ScMn2Co9 (R-3m) by DFT (r2SCAN) -> states at the Fermi level 0.84 per eV per atom
Al8 Y1 (I4/mmm, #139) by DFT (r2SCAN) -> states at the Fermi level 0.41 per eV per atom